Simulation summary

According to r²SCAN+rVV10, LaK2RbI6 (R3) has a VBM-referenced center of mass of the occupied La 4f partial DOS of -0.42 eV, a 5p orbital population per I atom (occupied states) of 5.5 and a VBM-referenced center of mass of the occupied I 5p partial DOS of -0.72 eV.